Calculated properties

C9H11Cl3N2O5 (space group P-1) | r2SCAN + SOC | r2SCAN gap with the coupling: 2.97 eV
podlesnoite (BaCa2C2O6F2) | r²SCAN | gap slope with pressure: -9.3 meV/GPa | computed gap slope with log volume: 0.59 eV | computed least direct gap slope with log volume: 0.31 eV | hydrostatic bulk modulus: 63.8 GPa
Pd3Mn2Ge (space group C2/m) | r²SCAN | nearest neighbours (Pd–Ge): 2.65 Å | nearest neighbours (Mn–Pd): 2.67 Å
LaCr4C4 (space group I4/m) | r²SCAN | states at the Fermi level: 0.43 per eV per atom
Ag5DyBa2S6 (space group C2/m) | r²SCAN | distance to the next valence band: 0.33 eV
RhPdLa2O6 (space group C2/m) | r²SCAN | electrons per atom (filled shells, Rh 4d): 7.0 | band centre from the valence band top (filled shells, Rh 4d): -3.06 eV | electrons per atom (filled shells, O 2p): 4.8 | band centre from the valence band top (filled shells, O 2p): -3.23 eV
Ir3CoCa2 (space group R-3m) | r²SCAN | interband ε2 (0.5 eV): 62 | interband ε2 (0.75 eV): 54 | interband ε2 (1 eV): 44 | interband ε2 (1.25 eV): 48 | interband ε2 (1.5 eV): 47 | interband ε2 (2 eV): 26
A15 Nb3Pt (space group Pm-3n) | r²SCAN (remark: metallic, and in good metals electrons carry most of the heat) | electronic thermal conductivity by Wiedemann Franz at 300 K (PBEsol + spin-orbit coupling): 2.6 W/(m K) | bulk over shear modulus: 2.46 | longitudinal sound speed: 5.41 km/s | transverse sound speed: 2.78 km/s | mean sound speed: 3.11 km/s | Debye temperature: 358 K | minimum lattice thermal conductivity: 0.91 W/(m K)
ULiNaS3 (space group P21/m) | r2SCAN shifted to the HSE06 gap | computed onset above band gap: 0.10 eV | onset of direct absorption at 10 per μm: 2.94 eV | direct absorption at 589 nm: 0.00 per μm | efficiency of an ideal solar cell 0.5 μm thick by direct absorption: 10.4 %
Cs5As2Cl2 (space group Cmce) | r2SCAN+rVV10 | mean Bader charge (Cs): 0.75 e | mean Bader charge (As): -1.03 e | mean Bader charge (Cl): -0.86 e
MnCuKS2 (space group Cmme) | HSE06 | computed band gap: 3.00 eV
C40H28N2NiO6 (space group P-1) | r2SCAN+rVV10 | mean Bader basin volume (N): 12.9 Å³ | mean Bader basin volume (H): 6.6 Å³ | mean Bader basin volume (Ni): 9.1 Å³ | mean Bader basin volume (C): 10.4 Å³ | mean Bader basin volume (O): 13.9 Å³
Cd3PtO2(BO3)2 (space group C2/m) | r²SCAN | distance to the next valence band: 0.29 eV
CaLaCuAl (space group F-43m) | r²SCAN | nearest neighbours (Ca–Al): 3.21 Å | nearest neighbours (Ca–Cu): 3.21 Å | nearest neighbours (La–Cu): 3.21 Å
Ge3Te2Se (space group P3m1) | HSE06 | computed least direct gap: 0.92 eV | computed band gap with spin-orbit coupling: 0.58 eV | computed least direct gap with spin-orbit coupling: 0.88 eV
NpAlBa2S6 (space group Fm-3m) | r²SCAN | interband ε2 (3 eV): 3.8 | interband ε2 (5 eV): 7.3
hydroboracite (CaMgB6O8(OH)6·3H2O) | r²SCAN | mean electron mass: 0.60 m_e
AlPd6La (space group P4/mmm) | r²SCAN | energy of formation: -0.69 eV/atom
C13H15NO5S (space group P-1) | r2SCAN+rVV10 | mean Bader charge (C): 0.28 e | mean Bader charge (H): 0.06 e | mean Bader charge (O): -1.25 e | mean Bader charge (N): -1.40 e | mean Bader charge (S): 3.19 e
HCl3 (space group P-1) | r2SCAN+rVV10 | distance to the next valence band: 0.00 eV
Ti2Ba3S7 (space group I4/mmm) | r²SCAN | volume: 24.3 Å³/atom
Y2GeCl8 (space group C2/m) | r2SCAN + SOC | r2SCAN gap with the coupling: 3.12 eV
NiHf4Si (space group I422) | r²SCAN | permittivity at 633 nm (ε1): -6.5 | permittivity at 633 nm (ε2): 16
VNb2Si6 (space group C222) | r²SCAN | computed band gap: 0.00 eV